First-principles data

ordered Ba0.5Sr0.25Ca0.25O in P4/mmm was studied in rigid-ion Morse (force field) (remark: doubtful: the cell and its end members may not have kept one structure), where its ΔE_mix vs. Pm-3m Sr3CaO4 and Pm-3m Ba3CaO4 equals 24.95 meV per atom.